Simulation summary

Compound; Symmetry; Functional; Mean distance from Ge to its 10 nearest neighbours [Å]; Mean distance from Si to its 10 nearest neighbours [Å]
TiTa2Si5Ge; C2; r2SCAN meta-GGA; 2.705; 2.693
Ti2TaSiGe5; C2; r2SCAN meta-GGA; 2.758; 2.744